Calculated properties

Ag2Tl (space group Cm)
functional: r²SCAN
remark: doubtful: two programs disagree under PBEsol
average distance from each atom to its closest neighbor: 2.878 Å
c: 7.428 Å
conventional-cell β: 93.59 deg
mean bond length between the Tl site and its 12 nearest neighbours: 3.223 Å

ScInO₃ (space group P6₃/mmc)
functional: WC
volume per atom: 12.9 Å³/atom

Au₂Nb₅Ta₃ (space group Amm2)
functional: HISS
volume per atom: 17.7 Å³/atom

ZrGe₂ (zirconium digermanide) (space group Cmcm)
functional: HSE06
E_f: -0.67 eV/atom